Simulation summary

compound  space group  system  theory  calculated energy gap [eV]
CaMnPH  P63mc, #186  in the CaZnPH lattice  DFT (PBEsol)  0.00